BeHgS2 in #160 by WC => calculated smallest direct gap 0.799 eV